{"formula": "Ti2TaW3", "sg": "Cmmm", "xc": "TM", "volume per atom [Å³ per atom]": 16}